DFT results

C14 Co₂Ta (space group P6₃/mmc, no. 194), (101̄0) facet, t_film = 12.2 Å by PET-OMAD-S (machine-learned potential) -> surface energy per unit area 2.84 J m-2
NiPdGe (space group P4/nmm, no. 129), (001) facet, t_film = 18.9 Å by WC (remark: doubtful: it includes the strain energy of another functional's geometry) -> surface energy per unit area 1.35 J m-2
FeCo (space group Cmme, no. 67), (010) facet, t_film = 7.9 Å by WC -> surface energy per unit area 2.92 J m-2
bcc Fe (space group Im3̄m, no. 229), (110) facet, t_film = 7.9 Å by MEAM (force field) -> surface energy per unit area 2.35 J m-2 [observed: Fe (Im-3m): mean surface energy 2.1 J/m² (generally measured just below the melting point)]
WTi (space group P2₁/m, no. 11), (001) facet, t_film = 10.3 Å by DFT-r2SCAN -> surface energy per unit area 2.49 J m-2
ZnMn (space group Pm3̄m, no. 221), (110) facet, t_film = 6.2 Å by DFT-PBEsol -> surface energy per unit area 1.86 J m-2
NbSiAs (space group P4/nmm), (100) surface, 8.7 Å film by MACE-MPA-0 (machine-learned potential) -> surface energy per unit area 1.87 J m-2
TiGeSi (space group Fdd2), (010) surface, 4.3 Å film by PET-OMat-S (machine-learned potential) -> surface energy per unit area 1.39 J m-2